First-principles data

compound; space group; system; functional; E_vac − EF [eV]
TiCr3Al2C2; P3m1, No. 156; (10-11) face, outermost layer Al, subsurface Cr and C; r2SCAN; 4.5
Co4Pt5; I4/mmm; (110) surface, ending in Co over 2 Pt; r2SCAN; 5.0
C15b ZrNi5; -; (111) face, outermost layer Ni, subsurface Ni and Zr; r2SCAN; 4.7
YTiRuSi2; I-4m2, No. 119; (001) face, outermost layer Si, subsurface TiRu; r2SCAN; 5.0
TbCo4B; P6/mmm; (0001) surface, ending in 3 Co over TbB2; r2SCAN; 4.5
CaMn4Al8; I4/mmm, No. 139; (100) face, outermost layer Al, subsurface Al and 4 Mn; r2SCAN; 4.4
Mg2B24C; P-4n2; (001) surface, ending in 2 B over 10 B; r2SCAN; 5.0
YAu2Ga; P63/mmc; (10-12) surface, ending in YAu over 2 Ga; r2SCAN; 3.5
Sr2LaCu2GaO7; Ima2, No. 46; (310) face, outermost layer Cu, subsurface Sr; r2SCAN; 3.5
Mn2FeGe3; Cmmm, No. 65; (001) face, outermost layer Mn2FeGe, subsurface 2 Ge; r2SCAN; 4.7
Fe6GaSi; P4/mmm, No. 123; (101) face, outermost layer half a plane of Fe, subsurface 2 Fe, 2 Fe and GaSi; r2SCAN; 4.1
ZrMn6Sn6; P6/mmm, No. 191; (10-10) face, outermost layer half a plane of Sn, subsurface ZrMn2Sn2; r2SCAN; 4.3